1. CuAgI₂ (P4̄m2, No. 115): PET-OMAD-S (machine-learned potential) (remark: doubtful: the cell and its end members may not have kept one structure) energy of mixing from CuI and AgI in the F-43m structure 7.100 meV/atom